We ran DFT-HSE06 on SrCdSn in P6_3mc (remark: without LO-TO splitting) and found that its highest-frequency Γ mode without LO–TO splitting is 148 cm^-1. When Cd3ZnS2Se2 in P3m1 is calculated with DFT-r2SCAN (remark: without LO-TO splitting), the highest-frequency Γ mode without LO–TO splitting is 298 cm^-1. We ran DFT-PBEsol on BaPbTi2O6 in P4mm (remark: without LO-TO splitting) and found that its highest-frequency Γ mode without LO–TO splitting is 751 cm^-1. When Ti3MoCuNi in I4/mmm (+1% biaxial strain parallel to (110)) is calculated with DFT-PBEsol (remark: without LO-TO splitting), the highest-frequency Γ mode without LO–TO splitting is 285 cm^-1.